4H-SiC (space group P6<sub>3</sub>mc, No. 186), calcium atom occupying a silicon lattice site, 4H polytype, charge +1, spin 3/2, on the quasi-cubic site of Si, about Cs symmetry, nucleus: C with 4 Si at 1.88 to 1.89 Å, 2.86 Å from the atom with the most spin, mean of 2 alike
functional: DD-PBE0 on HSE06 geometries
remark: a state with opposed spins is lower; the ground state is unsure
isotropic ¹³C hyperfine coupling a: 4.33 MHz
axial ¹³C hyperfine coupling b (A∥ = a + 2b): 2.09 MHz
net spin on the atom (in its Voronoi cell): 0.056 electrons

cubic diamond (C), arsenic substitutional next to a carbon self-interstitial, charge 0, spin 1/2, about Cs symmetry, nucleus: C with 3 C at 1.40 to 1.45 Å and 1 As at 1.81 Å, 1.4 Å from the atom with the most spin
functional: r²SCAN on HSE06 geometries
remark: its atoms moved far from the named sites; in a test radical the isotropic part was over 25% off the all-electron value
isotropic ¹³C hyperfine coupling a: -31.0 MHz
axial ¹³C hyperfine coupling b (A∥ = a + 2b): -1.22 MHz